Simulation summary

* ordered PbSe0.75Te0.25 (100) surface (space group C2/m), 7.1 Å thin film: revPBE electron affinity (EA) 4.6 eV
* YCN (010) surface (space group C2/m), 5.6 Å thin film: DFT-PBEsol surface energy σ 1.3 J m⁻²